First-principles data

orthorhombic TiZrO4 (P2_12_12)
functional: r2SCAN
high-frequency dielectric constant: 5.66
lowest Γ-point optical vibrational wavenumber: 103 cm^-1
highest zone-centre vibrational frequency including the LO shift: 806 cm^-1
average frequency of the IR-active modes: 141 cm^-1